Calculated properties

At the r²SCAN level, tetragonal Ga<sub>4</sub>ZnRh<sub>3</sub>Ca<sub>2</sub> in P-4m2, no. 115 shows a states at the Fermi level per eV per atom of its element (Ca 3d) of 0.31, a states at the Fermi level per eV per atom of its element (Rh 4d) of 0.54, a states at the Fermi level per eV per atom of its element (Zn 3d) of 0.019, a states at the Fermi level per eV per atom of its element (Ga 4s) of 0.076 and a states at the Fermi level per eV per atom of its element (Ga 4p) of 0.45.